Computed values

| crystal | symmetry | system | theory | remark | result |
|---|---|---|---|---|---|
| a 6-atom Ir cluster on monolayer WS2 | - | lowest form found, unreacted with the surface | PBEsol | the same calculation in r2SCAN+rVV10 missed its lab check | binding energy per atom against isolated adatoms (positive if bound) 1.77 eV; energy to detach one atom as an isolated adatom 2.49 eV; energy per atom relative to the bulk metal 2.87 eV; binding energy per atom against free atoms (positive if bound) 5.50 eV; energy to split into adsorbed clusters of 3 and 3 atoms 4.10 eV |
| freestanding Hf0.5Zr0.5O2 membrane with (011) faces and 8 cation layers, derived from the centrosymmetric Pbcn polymorph | - | orientation given in the axes of a 4.9 × 5.7 × 5.2 Å cell, Hf planes alternating with Zr planes, both faces clean | r2SCAN+rVV10 | not checked against measurements | surface energy (mean of both faces) 1.94 J/m2; energy relative to the bulk monoclinic (P21/c) phase 711.1 meV per cation; energy of the crystal that it was cut from relative to the bulk monoclinic (P21/c) phase 131.9 meV per cation; magnitude of the difference between its faces' vacuum levels 0.28 eV |
| one Hf atom in Ti(0001) (substitutional site, top surface layer) | - | - | rev-vdW-DF2 | this method missed its lab check on pure metals; magnetic, but relaxed without spin; reference state: magnetic, but relaxed without spin | segregation energy (from the like site 4.5 Å deep, negative if this site is favored) -0.11 eV |
| amorphous phase of Nb2O5 | - | one Ne atom, energetically preferred site in one glass model, centered 2.77 Å from the nearest atom of the unperturbed network, closest approach Ne–O at 2.82 Å, guest at rest | r2SCAN+rVV10 | a learned potential made the glass | harmonic wavenumber of the guest with the glass held still (highest mode) 120 cm-1; harmonic wavenumber of the guest with the glass held still (2nd highest mode) 90 cm-1; harmonic wavenumber of the guest with the glass held still (3rd highest mode) 70 cm-1 |
| amorphous TiO2 surface with an OH density of 4.1 nm⁻² | - | reaction MoCl5 → MoCl4* + Cl* at a full inhibitor layer of butylphosphonic acid (bound by BuPO3H2 + OH* → PC4H10O3* + H2O; 3.4 per nm²), 1.46 nm² supercell | r2SCAN+rVV10 | not checked against measurements; a product has no bond to the surface, and might desorb; a surface atom is drawn up, over an unknown barrier; one patch of a glass that a learned potential made | reaction energy (from the separated reactants to the adsorbed products) -0.96 eV |
| CoCp(CO)2 adsorbed on Si0.5Ge0.5(100)-(2×1), with one H on each dimer atom | - | coverage 0.82 per nm², intact | r2SCAN+rVV10 | one random arrangement of the alloy | shortest nonbonded distance from adsorbate Co to surface H 3.15 Å; largest change in Co-C bond length on adsorption 0.017 Å; largest change in C-C bond length on adsorption 0.011 Å |
| β-trisilicon tetranitride | - | Si_N center, charge +2, spin 1/2, on the N site with 3 Si at a mean 1.73 Å, about C1 symmetry, nucleus: Si with 3 N at 1.70 to 1.72 Å and 1 Si at 2.22 Å, 2.22 Å from the atom with the most spin | PBEsol on HSE06 geometries | the isotropic part lacks core polarization | isotropic ²⁹Si hyperfine coupling a -16.1 MHz; axial ²⁹Si hyperfine coupling b (A∥ = a + 2b) -4.23 MHz |
| β-gallia | C2/m, No. 12 | Te_O center, 3-fold Ga-coordinated O site, mean distance 1.91 Å, total magnetic moment 1 μB for q = +5 and 0 μB for q = +4 | DD-r2SCAN | it has rearranged away from the named sites; one charge is never the lowest (negative U); the same atoms are lower as another defect; an unsure charge correction; from an extrapolated curve; such barriers missed their lab check, and real ones can be far lower | classical capture barrier from the configuration-coordinate curves (electron capture at charge +5) 1.47 eV |
| a-SiCN:H with 21 at.% H (modeled as Si46N32C26H28) | - | one NH3 molecule, at rest in the lowest-energy site of one cell, centered 1.89 Å from the nearest atom of the pristine glass, shortest H–H contact 1.30 Å | r2SCAN+rVV10 | the glass is a bond-switching model; bonds of the glass change; for the intact gas, which may also react with the glass | harmonic wavenumber of the guest with the glass held still (7th highest mode) 990 cm-1; harmonic wavenumber of the guest with the glass held still (8th highest mode) 860 cm-1; harmonic wavenumber of the guest with the glass held still (9th highest mode) 620 cm-1; harmonic wavenumber of the guest with the glass held still (10th highest mode) 520 cm-1; harmonic wavenumber of the guest with the glass held still (11th highest mode) 370 cm-1; harmonic wavenumber of the guest with the glass held still (12th highest mode) 210 cm-1 |
| interstitial Cl in amorphous InGaZnO4 (cooled at 270 K/ps) | - | at a site where it rests at charge -1 as a chloride ion, with Cl bonded to Zn at 2.27 Å, Zn at 2.31 Å, Zn at 2.80 Å, Fermi level at the conduction band minimum, against ½Cl2 | HSE06 | a learned potential made the glass; not checked against measurements; one site in one model | formation energy (charge -1) -0.88 eV |
| a shorted capacitor of polar (Pca21) Hf0.5Zr0.5O2 (001) between W-ended WN(0001) electrodes | - | 8 cation planes thick, ordered alloy, NiAs-type WN strained to fit the film, abrupt single-domain model, polarization counted from cubic fluorite | r2SCAN+rVV10 | not checked against measurements | mean out-of-plane polar cation-anion offset in the bulk 0.29 Å |
| InP | F-43m | slip by 1/2[1-10] on (111), in the shuffle set, under 3% tensile strain along the plane's normal, counting the work against that constant stress | r2SCAN | - | slip vector length 4.177 Å |